First-principles data

cubic ordered W$_{0.125}$Mo$_{0.875}$ in Fm$\bar{3}$m by BEEF-vdW -> computed band gap E$_{g}$ 0.0 eV
monoclinic Ta$_{2}$GaCl$_{6}$ in C2/m by r2SCAN+rVV10 -> calculated density 5.141 g/cm^3, mean nearest-neighbour distance 2.553 Å, cell length a 12.79 Å, b-axis lattice constant 3.317 Å, lattice parameter c 10.56 Å, ∠(a, c) of the conventional cell 111.8 °
tetragonal NaAuF$_{4}$ in P4/mmm by r2SCAN+rVV10 (remark: doubtful: it includes the strain energy of another functional's geometry) -> heat of formation -1.5 eV per atom
orthorhombic ordered Na$_{0.75}$Li$_{0.25}$O in Amm2 by DFT-PBEsol (remark: without LO-TO splitting) -> highest phonon wavenumber at q = 0 (without LO–TO splitting) 861 cm⁻¹